DFT-r2SCAN predicts that Pb₆Se₅Te (P3m1) (remark: without LO-TO splitting) has a highest phonon wavenumber at q = 0 (without LO–TO splitting) of 149 cm-1.

DFT-PBE gives Li₄MnCo₃O₈ (C2/m) a net magnetization of 0.23 μB/atom.